Calculated properties

* O₃RuSr (I4/mcm): DFT-PBEsol N(E) within ~0.2 eV of E_F 0.547 states/eV per atom, DOS spin polarization near E_F -18.74 %, ΔE relative to Pnma -5.73 meV atom⁻¹
* AsCuZn (F4̄3m), -2% (001) biaxial strain: DFT-PBEsol N(E) within ~0.2 eV of E_F 0.125 states/eV per atom, energy relative to the unstrained structure 2.384 meV atom⁻¹, mean in-plane stress (negative in compression) -1.192 GPa
* MoN (P63/mmc): DFT-PBE N(E) within ~0.2 eV of E_F 0.376 states/eV per atom
* N₅NbTi₂Zr₂ (Immm), +3% (100) biaxial strain: vdW-DF-cx N(E) within ~0.2 eV of E_F 0.388 states/eV per atom, energy relative to the unstrained structure 30.74 meV atom⁻¹, mean in-plane stress (negative in compression) 15.01 GPa
* FeHgNiPb (P4mm): DFT-PBEsol N(E) within ~0.2 eV of E_F 0.844 states/eV per atom, mean Fermi velocity ⟨v_F⟩ 2.757 10⁵ m/s, DOS spin polarization near E_F -58.49 %, largest on-site spin moment 2.629 μ_B
* PdAuSn8 (C222): DFT-r2SCAN N(E) within ~0.2 eV of E_F 0.371 states/eV per atom
* AlCuNb₂ (Pmmm), -1% (001) biaxial strain: DFT-PBEsol N(E) within ~0.2 eV of E_F 0.626 states/eV per atom, mean Fermi velocity ⟨v_F⟩ 3.931 10⁵ m/s, energy relative to the unstrained structure 2.109 meV atom⁻¹, mean in-plane stress (negative in compression) -2.364 GPa
* NbSiC2 (R3m): DFT-r2SCAN N(E) within ~0.2 eV of E_F 0.430 states/eV per atom, mean Fermi velocity ⟨v_F⟩ 3.524 10⁵ m/s
* Al₂Co (Cmmm), under 10 GPa pressure: DFT (LDA) N(E) within ~0.2 eV of E_F 0.395 states/eV per atom
* Al₆CoNi₂ (I4/mmm): r2SCAN+rVV10 N(E) within ~0.2 eV of E_F 0.518 states/eV per atom
* ordered Zr₀.₅Ti₀.₅N (P3̄m1), constrained to the ZrMoN₂ lattice: DFT-PBE N(E) within ~0.2 eV of E_F 0.526 states/eV per atom, mean Fermi velocity ⟨v_F⟩ 3.792 10⁵ m/s
* Ca₂GaSb (Amm2): DFT-PBEsol N(E) within ~0.2 eV of E_F 0.655 states/eV per atom, mean Fermi velocity ⟨v_F⟩ 3.464 10⁵ m/s
* GeIrPd (P4/nmm): PW91 N(E) within ~0.2 eV of E_F 0.741 states/eV per atom
* Al₂AsGaLa₂ (Imm2), +2.4% (001) biaxial strain: DFT-PBEsol N(E) within ~0.2 eV of E_F 0.254 states/eV per atom, energy relative to the unstrained structure 9.495 meV atom⁻¹, mean in-plane stress (negative in compression) 2.681 GPa
* Al₃CoCu (P3m1), +2% (112̄0) biaxial strain: DFT-PBEsol N(E) within ~0.2 eV of E_F 0.283 states/eV per atom, energy relative to the unstrained structure 9.177 meV atom⁻¹, mean in-plane stress (negative in compression) 5.179 GPa
* GePdPtSi (P2₁/m), +1% (100) biaxial strain: optB88-vdW N(E) within ~0.2 eV of E_F 0.309 states/eV per atom, energy relative to the unstrained structure 1.851 meV atom⁻¹, mean in-plane stress (negative in compression) 1.641 GPa
* GeNiPdSi (Pm), +3% (001) biaxial strain: DFT-PBE N(E) within ~0.2 eV of E_F 0.289 states/eV per atom, energy relative to the unstrained structure 15.02 meV atom⁻¹, mean in-plane stress (negative in compression) 5.283 GPa
* Ru₂TiW (P4/mmm), (001) biaxial strain, ε_∥ = +3%, ε_⊥ = 0: DFT-PBEsol N(E) within ~0.2 eV of E_F 0.796 states/eV per atom, mean Fermi velocity ⟨v_F⟩ 3.883 10⁵ m/s, energy relative to the unstrained structure 45.43 meV atom⁻¹, mean in-plane stress (negative in compression) 16.48 GPa
* B₄PbZn (Pmmm): DFT (LDA) N(E) within ~0.2 eV of E_F 0.254 states/eV per atom
* CMo (Cmcm), constrained to the MoB lattice: DFT-r2SCAN N(E) within ~0.2 eV of E_F 0.444 states/eV per atom, mean Fermi velocity ⟨v_F⟩ 5.676 10⁵ m/s
* TiZrCN (R3m): DFT-PBEsol N(E) within ~0.2 eV of E_F 0.299 states/eV per atom, mean Fermi velocity ⟨v_F⟩ 6.704 10⁵ m/s
* CuGeO₂ (P4/nmm), constrained to the SnGeO₂ lattice: vdW-DF-cx N(E) within ~0.2 eV of E_F 0.249 states/eV per atom
* Mn₃NSn (Pm3̄m), constrained to the Mn₃GaN lattice: DFT-PBE N(E) within ~0.2 eV of E_F 0.792 states/eV per atom, DOS spin polarization near E_F -31.11 %, largest on-site spin moment 0.820 μ_B; vs observed: unstrained Mn3NSn (T1 tetragonal (c/a > 1)): ordered moment = 3.5 μB (for Mn, Mn(III) site, approximate, preliminary data, neutron diffraction)
* Cu₄NaSe₃ (P4/mmm): DFT-r2SCAN N(E) within ~0.2 eV of E_F 0.370 states/eV per atom
* Cl₂CuF₂Ga (P4mm): SCAN N(E) within ~0.2 eV of E_F 0.217 states/eV per atom
* AgAlCu (P3m1): MS2 (remark: doubtful: the k-mesh, or the interpolation on it, may be too coarse) N(E) within ~0.2 eV of E_F 0.292 states/eV per atom
* MnNi₆Pt (Fm3̄m): DFT-PBEsol N(E) within ~0.2 eV of E_F 1.178 states/eV per atom, DOS spin polarization near E_F -45.41 %, largest on-site spin moment 3.444 μ_B
* FeCoSi4 (R-3m), -1.2% biaxial strain in the (0001) plane: DFT-PBEsol N(E) within ~0.2 eV of E_F 0.590 states/eV per atom, mean in-plane stress (negative in compression) -2.973 GPa
* GePt₃Si₃Zr (Pm), +1% (001) biaxial strain: DFT-PBEsol N(E) within ~0.2 eV of E_F 0.419 states/eV per atom, energy relative to the unstrained structure 1.768 meV atom⁻¹, mean in-plane stress (negative in compression) 1.890 GPa
* Li4NbO4 (I4/m): DFT-PBE N(E) within ~0.2 eV of E_F 0.032 states/eV per atom
* MnNi (R3̄m), constrained to the MoNi lattice: DFT (LDA) N(E) within ~0.2 eV of E_F 1.754 states/eV per atom, mean Fermi velocity ⟨v_F⟩ 2.278 10⁵ m/s, DOS spin polarization near E_F -13.18 %, largest on-site spin moment 2.858 μ_B
* CrS2 (P-3m1), +1.6% biaxial strain in the (0001) plane: rev-vdW-DF2 N(E) within ~0.2 eV of E_F 0.671 states/eV per atom, mean Fermi velocity ⟨v_F⟩ 2.747 10⁵ m/s, DOS spin polarization near E_F 84.78 %, largest on-site spin moment 2.347 μ_B, energy relative to the unstrained structure 3.770 meV atom⁻¹, mean in-plane stress (negative in compression) 2.402 GPa